## KNiCl3 (P63/mmc)
r2SCAN+U results
E(VB) − E(VB−1) in the spin channel of the valence-band maximum: 0.00 eV